Within r²SCAN+rVV10, LaPd3(100) [Pm-3m] on NaTlO2(10-14) [R-3m] (remark: this method failed a lab check: work of separation) is found to have an ideal work of separation of 2.61 J m⁻².

Within r²SCAN+rVV10, Cu2ZnGeTe4(100) [I-4] on AuBr(001) [P4_2/ncm], lattice match 2 is found to have an ideal work of separation of 0.169 J m⁻², a shortest distance across the interface of 3.63 Å and an interface dipole of 0.136 eV.